| Crystal | System | Functional | Remark | Isotropic ¹³C hyperfine coupling constant [MHz] | Dipolar ¹³C hyperfine coupling constant T (A∥ = a_iso + 2T) [MHz] | Integrated spin magnetization in the atom's Voronoi volume [electrons] |
|---|---|---|---|---|---|---|
| 4H-silicon carbide | Mg replacing Si paired with a C-on-Si antisite, 4H polytype, charge 0, spin 1, on the hexagonal site of Si and the quasi-cubic site of Si, about C1 symmetry, nucleus: C with 3 Si at 1.85 to 1.86 Å, with the most spin | DD-PBE0 on HSE06 geometries | the ground state is unsure | 42.7 | 29.3 | 0.709 |